{"compound": "a-HfO2 (6.7 OH/nm²)", "system": "HfCl4 adsorbed on a full inhibitor layer of butyl(dimethylamino)dimethylsilane (bound by SiMe2(nBu)(NMe2) + H* → SiC6H15* + C2H7N; 2.5 per nm²), surface cell area 1.19 nm²", "method": "r2SCAN+rVV10", "remark": "not checked against measurements; one patch of a glass that a learned potential made", "adsorption energy for molecular (undissociated) adsorption, negative if favourable [eV]": -0.48}